Calculated properties

ZrSiO4 (I41/amd), P on Si's site next to a vacancy of Si, charge 0, spin 1/2, about Cs symmetry, nucleus: Zr with 8 O at 2.11 to 2.26 Å, 2.15 Å from the atom with the most spin
functional: HSE06
remark: the isotropic part is numerically unsure by about 3 MHz; the isotropic part lacks core polarization
⁹¹Zr principal hyperfine coupling constant of smallest magnitude: 4.16 MHz
intermediate-magnitude principal value of the ⁹¹Zr hyperfine tensor: 5.33 MHz
A(⁹¹Zr) principal value (largest in magnitude): 5.47 MHz

α-Al₂O₃, C dopant on an O site (CO), neutral defect with 2 unpaired electrons, concentration 1 × 10²⁰ cm⁻³, directionally averaged
functional: PBEsol (partly with r2SCAN force constants) + T-matrix and Boltzmann transport
remark: the same calculation in r2SCAN missed its lab check; leaves out scattering by the defect's spin or reorientation
κ_L at 200 K: 62.9 W m-1 K-1
κ_L at 400 K: 23.9 W m-1 K-1
κ_L at 600 K: 15.4 W m-1 K-1

Hf (P63/mmc), F migration by the interstitial mechanism, in the fastest direction, nearly isotropic, under 1 bar of F2, as if the solution stayed dilute and no compound formed
functional: r2SCAN + harmonic transition-state theory
remark: not checked against measurements; beyond the dilute limit, so only a formal value
log10 permeability in atoms/(m·s) at 100 °C: 50.8
log10 permeability in atoms/(m·s) at 400 °C: 36.3
log10 permeability in atoms/(m·s) at 800 °C: 29.6

C (Fd3̄m), Be–vacancy defect pair (BeC–VC), charge -3, spin 1/2, about Cs symmetry, nucleus: C with 4 C at 1.54 to 1.55 Å, 2.47 Å from the atom with the most spin, mean of 4 alike
functional: HSE06
isotropic HFCC for ¹³C: 18.0 MHz
b(¹³C) (where A∥ = a + 2b): 2.50 MHz
Voronoi spin population of the atom: 0.019 electrons
net s-electron spin within the atom's projector augmented-wave sphere: 0.003 electrons
p contribution to the site's PAW-sphere spin magnetisation: 0.012 electrons

ClNa (Fm3̄m), shear plane (110), shear direction [11̄0], remaining stresses zero
functional: PBEsol
remark: the same calculation in r2SCAN missed its lab check; in r2SCAN an instability sets in before the peak
theoretical strength in shear τ_th (first local maximum of the Cauchy stress): 2.68 GPa

substitutional N on an O site near the amorphous Al₂O₃/amorphous InGa₃Zn₂O₈ interface, d = 0.2 Å from interface 1 into a-InGa₃Zn₂O₈, first shell 1 Al / 1 Ga / 1 Zn
functional: HSE06
remark: one site in one model; its depth differs with its charge
M_tot (spin) for charge state +5: 0.00 μB
minimum bond length at the N atom (N–O bond), charge state +5: 1.080 angstrom
IAO-based partial atomic charge on N at total charge +5: 0.40 e

clean (101̄0) face of InN, reaction GeH4(g) → GeH3* + H* (dissociative adsorption; GeH3 goes to the N atom and H to the In atom) at two top atoms that face each other across a trough (bare In and bare N), in-plane supercell area 1.61 nm²
functional: HSE06-D3(BJ)//r2SCAN+rVV10
remark: r2SCAN+rVV10 missed its lab check on barriers
activation energy from the adsorbed state: 0.15 eV
transition-state energy relative to the separated reactants: -0.39 eV
reverse activation energy: 1.29 eV
overall barrier height, largest energy difference between any state and a later, higher one: 0.15 eV

amorphous In-Zn oxide (In:Zn = 1:2), O atom (bonded to 1 In and 3 Zn; 2.62 Å from the defect) at an O vacancy holding one H (charge +1; as H on metal; the missing O was bonded to 4 Zn; nearest metals Zn at 1.8 Å, Zn at 1.8 Å, Zn at 2.0 Å, Zn at 2.4 Å and Zn at 3.1 Å)
functional: r2SCAN
remark: not checked against measurements; a learned potential made the glass; without the cell's charged background, about 0.2 eV higher per unit of positive charge; with the core hole its sign may differ
O 1s BE shift (initial state only) vs. mean O BE of the defect-free film: 0.28 eV
change in the atom's initial-state O 1s binding energy on introducing the defect: 0.26 eV

RuCp2 adsorbed on bare InAs(110), coverage 0.64 per nm², intact
functional: r2SCAN+rVV10
surface deformation energy: 0.05 eV
molecular deformation energy on adsorption: 0.02 eV
interaction energy of the deformed adsorbate and surface: -0.83 eV
dispersion component of the adsorption energy from the nonlocal correlation functional: -0.44 eV

acid dissociation [Mn(C₃H₂O₄)(H₂O)₄] ⇌ [Mn(C₃H₂O₄)(OH)(H₂O)₃]⁻ + H⁺ in water, ligand, in any protonation state: malonate
functional: ωB97M-V/C-PCM//B3LYP-D4 with no outer waters and a literature proton hydration energy
remark: the same calculation in ωB97M-V/SMD missed its lab check
acid dissociation constant (pKa) at 25 °C: 13.9

V_Si near the Al₂O₃/4H-SiC(0001) interface, distance 5.9 Å into the 4H-SiC layer from interface 1, 4H-SiC Si-face (0001) / Al₂O₃, site with 4 bonds to C
functional: HISS
remark: one site in one model; the same calculation in HSE06 missed its lab check
effective electron correlation energy, U_eff, of the defect in charge state -2: 0.31 eV
effective electron correlation energy, U_eff, of the defect in charge state -3: 0.50 eV

TiBr₄* → TiBr₃* + Br* step on Al-terminated Al₃Ti(110) at a CH₃ precoverage of 7.1 nm⁻², slab cell with a surface area of 1.4 nm²
functional: optB88-vdW//rev-vdW-DF2
remark: the same calculation in rev-vdW-DF2 missed its lab check on clean surfaces' barriers; the layer has a lower arrangement that the search missed; the search may have missed a lower arrangement of the layer; the layer is metastable; getting through the layer probably has a higher barrier
apparent activation barrier, referenced to the gas-phase reactant: 0.85 eV

MgO, S dopant on an O site (SO), charge +3, spin 1/2, about C1 symmetry, nucleus: O with 1 S at 1.69 Å and 4 Mg at 2.08 to 2.30 Å, 1.69 Å from the atom with the most spin
functional: HSE06
remark: this charge is never the stable one
a_iso(¹⁷O): 1.06 MHz
uniaxial hyperfine constant b of the oxygen-17 nucleus (A∥ = a + 2b): -5.41 MHz
quadrupolar coupling constant χ of oxygen-17: -13.6 MHz
η: 0.10
Voronoi spin population of the atom: 0.015 electrons
p contribution to the site's PAW-sphere spin magnetisation: 0.009 electrons

scandium-doped HfO₂ in the polar Pca2_1 phase, Sc on 12.5% of cation sites with compensating V_O on 3.12% of O sites, coherent with the (001) plane of the polar phase at +2% biaxial strain, in its own most stable orientation, one SQS supercell (Hf₂₈Sc₄O₆₂)
functional: r2SCAN
remark: not checked against measurements
smallest pseudocubic lattice constant: 4.985 angstrom
median of the three pseudocubic lattice parameters: 5.141 angstrom
longest pseudocubic lattice constant: 5.325 angstrom

transition state for protolytic elimination of CH₃CHCH₂ from Co(CH₂CHCH₂)(CO)₃ + HN(CH₃)₂ to form Co(N(CH₃)₂)(CO)₃ in the gas phase, S = 0 pathway
functional: ωB97X-D3(BJ)
r(H–C) for the bond being formed: 1.33 angstrom
Mayer bond order of the incipient H···C bond: 0.66

ferroelectric orthorhombic HfO₂, W dopant on a Hf site (WHf), charge -2, spin 1, about C1 symmetry, nucleus: Hf with 7 O at 2.05 to 2.24 Å, 3.39 Å from the atom with the most spin
functional: HSE06
remark: hardly checked against measurements for such a metal; this charge is never the stable one; the electron may be partly the host's own; the isotropic part lacks core polarization
hafnium-177 hyperfine interaction tensor eigenvalue closest to zero: 12.9 MHz
intermediate-magnitude principal value of the ¹⁷⁷Hf hyperfine tensor: 13.6 MHz
¹⁷⁷Hf A-tensor eigenvalue of largest magnitude: 14.3 MHz

gas-phase protolysis W((CH3)3CN)2(N(CH3)2)2 + N2H4 → W((CH3)3CN)2(N(CH3)2)(NH2NH) + HN(CH3)2
functional: PBE0-D3(BJ)//ωB97X-D3(BJ)
remark: the same calculation in ωB97M-V missed its lab check on activation energies
activation enthalpy at 298 K relative to the separated reactants on the singlet surface: 28.3 kJ mol⁻¹

non-crystalline In–Ga–Zn oxide with [In]:[Ga]:[Zn] = 4:1:1, O atom (bonded to 3 In and 1 Zn; 3.33 Å from the defect) at an O vacancy (charge 0; the missing O was bonded to 2 In and 1 Ga; nearest metals Ga at 1.6 Å, In at 1.8 Å, In at 2.5 Å, In at 3.3 Å and In at 3.5 Å)
functional: LAK on r2SCAN geometries
remark: such values missed their lab check; a learned potential made the glass; the sign means little, as η is near 1
¹⁷O C_Q: 2.25 MHz

HfZrO4 (Pc), vacancy of O next to a vacancy of O, on the O site with 2 Hf + 2 Zr neighbours at a mean 2.19 Å and the O site with 2 Hf + 2 Zr neighbours at a mean 2.19 Å, net spin 0 μB at charge 0 and 1 μB at charge -1, in a metastable form at charge 0
functional: DD-r2SCAN
remark: one charge is never the lowest (negative U); from an extrapolated curve; such barriers missed their lab check, and real ones can be far lower
classical thermal barrier for electron capture from the 1D configuration-coordinate model, starting charge state 0: 0.04 eV

excess carbon atom in a-Ta₅₀Si₂₀N₃₀, mean across simulation boxes, uncorrected for zero-point motion
functional: r2SCAN
remark: not checked against measurements; a cell of the glass isn't fully settled; a most stable site has a host atom moved to another place, and a lower one may have been missed; a learned potential made the glass
dissolution energy at the most stable site, per atom, with diamond as reference: -0.56 eV

zinc-blende GaAs (F-43m), Cu on Ga's site next to a vacancy of As, charge +1
functional: r2SCAN
remark: such values missed their lab check, which had only other elements; one k-point can split like atoms by about 0.3 eV
initial-state E_B(defective) − E_B(pristine) for Ga 2p, averaged over 3 atoms 3.7 Å from the defect center: 0.91 eV
initial-state E_B(defective) − E_B(pristine) for Ga 2p, averaged over 6 atoms 4.1 Å from the defect center: 0.02 eV
initial-state E_B(defective) − E_B(pristine) for Ga 2p, averaged over 3 atoms 4.8 Å from the defect center: -0.04 eV

gas-phase reaction of the precursor Ru(cod)(CO)₂ with the co-reactant CH₄, giving RuH(CH₃)(cod)(CO)₂ by oxidative addition, cod: 1,5-cyclooctadiene
functional: ωB97X-D3(BJ)
ΔS‡ (298 K, 1 bar, singlet path, vs. separated reactants): -150.7 J/(mol K)
ΔZPVE from the separated reactants to the singlet TS: 1.1 kJ mol⁻¹

HfSiO4 (I41/amd), P on Si's site next to Y on Hf's site, in its lowest form at each charge
functional: HSEsol
remark: its two charges lie on unlike sites or axes; not checked against measurements
(-2/0) transition level above the valence band: 6.08 eV
shift per unit pressure of the (0/-2) defect level measured from the valence band edge, E_T − E_V: 22 meV/GPa
∂(E_CBM − ε(0/-2))/∂P: 0 meV/GPa

O vacancy with extra NH, near the a-HfO₂/a-In₂O₃ interface, 0.6 Å deep in a-In₂O₃, measured from interface 1
functional: r2SCAN
remark: one site in one model; the glass itself may hold the carrier; the passivant doesn't stay bonded at the defect; the defect moves or rebonds away from this site; includes a wider rearrangement of the stack; the same calculation in HSE06 missed its lab check
(+6/+5) charge transition level above the a-In₂O₃ VBM: 0.35 eV
(+5/+2) charge transition level above the a-In₂O₃ VBM: 0.69 eV